DFT results

K₁₄TlY₁₀Sc₅S₃₀ (space group C2/m, monoclinic) was studied in DFT (r2SCAN), where its bulk modulus equals 49 GPa.
TaSn₂ (space group P6₂22, hexagonal) was studied in DFT (r2SCAN), where its bulk modulus equals 127 GPa.
Within DFT (r2SCAN), Sr₂AuSi₃ (space group P6/mmm, hexagonal) is found to have a bulk modulus of 70 GPa.
Within DFT-PBEsol, Sr₃Ca₂ZrIr (space group P4/nmm, tetragonal) is found to have a bulk modulus of 16 GPa.